Computed values

Calculations on the (101) face of YSc4Pd5 intermetallic (space group P4/mmm, tetragonal) (slab thickness = 6.5 Å) with HSE (remark: doubtful: it includes the strain energy of another functional's geometry) yield a surface energy of 1.56 J/m².
With GGA-PBEsol, we obtain for the (100) surface of Cu2InAlS2Se2 (space group C2) (5.5 Å film) a surface energy of 0.77 J/m².